First-principles data

Formula  Space group  Case  Functional  Result
W3BC2  P-6m2, No. 187  (10-10) facet  r2SCAN meta-GGA  surface energy 2.72 J/m²
LiMg2CoFeS5  P1  temperature: 1200  PET-OMat  difference between the largest and the smallest expansion along the cell's axes, from 300 K to 1200 K, in dynamics under a universal potential 26.2 10⁻⁶/K